Compound  Space group  Case  Theory  Remark  Result
Mo in place of one Si atom 2.6 Å below the Si/Ti-terminated Ti5Si3(0001) surface  -  -  RPBE on rescaled rev-vdW-DF2 geometries  the same calculation in rev-vdW-DF2 missed its lab check on pure metals  E_sub (Mo replacing Si, solid Mo and Si as references) 2.54 eV; energy of segregation from the corresponding site 5.1 Å deep to this site (negative if favorable) -0.31 eV
CuAu-I ordered InGaAs2  P-4m2  Be on Ga's site next to S on As's site, In and Ga in alternate (001) planes (the real alloy is mostly random), charge 0  r2SCAN  -  As Bader charge (mean of 2 atoms, 2.9 Å from defect centre) -0.94 e; Bader charge of one As atom 3.0 Å from the defect center -0.94 e; Bader charge of one Ga atom 3.2 Å from the defect center 0.76 e; In Bader charge (mean of 2 atoms, 3.2 Å from defect centre) 0.79 e; As Bader charge (mean of 2 atoms, 4.2 Å from defect centre) -0.69 e; In Bader charge (mean of 4 atoms, 4.3 Å from defect centre) 0.70 e
rutile tin dioxide  -  complex formed by a Ga-for-Sn substitution and a N-for-O substitution (GaSn–NO), charge +4, C1 symmetry, local vibrational mode: the 4th highest of 4 found about its light atoms, in a phonon gap  r2SCAN  -  fractional contribution to the kinetic energy of the mode from one oxygen atom located 1.27 Å from the defect nitrogen 0.23; proportion of the vibrational mode's kinetic energy localised on the nitrogen of the defect 0.22; largest single-atom fractional contribution to the kinetic energy of the mode among 3 nearby oxygen atoms 0.11; fractional contribution to the kinetic energy of the mode from one oxygen atom located 1.26 Å from the defect nitrogen 0.09; mode kinetic energy fraction on the 2nd-largest contributor of 3 nearby O atoms 0.08; fractional contribution of a nearby oxygen atom to the kinetic energy of the mode (3rd highest of 3 such contributions) 0.07
amorphous 5:1:6 indium-gallium-zinc oxide  -  Zn atom (bonded to 4 O at 1.91 to 2.13 Å), quenched structure 6, no defects  LAK on r2SCAN geometries  such values missed their lab check; a learned potential made the glass  C_Q (e²qQ/h) of ⁶⁷Zn 37.4 MHz